Simulation summary

Compound, Space group, System, Functional, Remark, Result
La₅Mg₆Sr, -, "(001) thin film, ~8 Å thick ({110} of the parent cubic lattice)", MVS, -, vacuum work function 3.44 eV
orthorhombic tritin tetroxide (Sn₃O₄), "Pbam, No. 55", "(100) facet, 18.2 Å thin film", r2SCAN meta-GGA, doubtful: it includes the strain energy of another functional's geometry, E_surf 0.33 J/m²
triclinic ordered Rb₀.₇₅K₁.₂₅PdSSe, "P1, No. 1", -, LAK, doubtful: it includes the strain energy of another functional's geometry, formation energy per atom -1.08 eV per atom
monoclinic Zn₅Pd₆Fe, "C2/m, No. 12", "(100) facet, 6.5 Å thin film", HISS, -, calculated electronic band gap 0.00 eV